When the fourth transition state in the aqueous cleavage of the Si-N bond of Si(NH2)2(OH)-N(SiH3)2 (a cluster model of silicon nitride) by HF2⁻ (3 further explicit waters, etchant at 1 mol/L, associative path; at this point: Si-N breaks) is calculated with B3LYP-D4/C-PCM, the Si–N_LG distance (LG: leaving group) is 2.390 Å and the magnitude of the imaginary vibrational frequency is 188 1/cm.